r2SCAN+rVV10 predicts that Sc/Mo co-doped tetragonal ZrO$_2$ (P42/nmc) with 12.5% Sc and 6.25% Mo on the cation sites (stress-free, one quasi-random Zr26Sc4Mo2O64 cell) (remark: this method missed its lab check) has an orientationally averaged static dielectric constant, clamped cell of 36.9, an ε$_{min}$^S (static, smallest principal value) of 22.4, an intermediate principal component of the static permittivity tensor (clamped) of 41.5 and an ε$_{max}$^S (static, largest principal value) of 46.7.
ωB97M-V/C-PCM//B3LYP-D4 gives HCl-mediated In–As bond scission in the InAs model cluster In(OH)$_2$(H$_2$O)-AsH$_2$ in water (3 further explicit waters, etchant at 1 mol/L, its parts already together, a path on which the metal first binds the new group) (remark: this method missed its lab check; includes the metal's uptake of water; the metal may hold too few waters) a free energy of the pre-reaction complex with respect to the isolated reactants at 25 °C of -68.2 kJ/mol, a free energy of activation for step 1 (In-O bond rupture with In-Cl bond formation) relative to the separate reactants at 25 °C of -67.3 kJ/mol, a Gibbs energy of the 2nd intermediate with respect to the infinitely separated reactants at 25 °C (bond retained, new group other than water coordinated to the metal) of -38.2 kJ/mol and a ΔG(separated reactants → product complex) at 25 °C of -41.4 kJ/mol.
r2SCAN+rVV10 gives the etch step *Ga + *AsH2 + HBr(g) → *Ga-Br + AsH3(g) (HBr turning AsH2 into AsH3, with its Br going to Ga; once the site has reacted with 2 HBr) on clean In$_{0.5}$Ga$_{0.5}$As(110) surface (1.46 nm² cell) (remark: not checked against measurements; a lower path may exist; the alloy is an ordered stand-in) an energy barrier measured from the path's initial state of 0.74 eV, a saddle-point energy relative to the separated-reactant asymptote of -0.04 eV and a backward activation energy E$_a$,b (adsorbed products as reference) of 0.05 eV.
rev-vdW-DF2 gives the reaction Ru(acac)2(CO)2* + O* → Ru(acac)(CO)2* + CH3C(O)2CHC(CH3)O* on Ru(10-15) (acac: acetylacetonate) (remark: this method puts whole depositions too far uphill) an energy of reaction with all species adsorbed separately of -1.68 eV.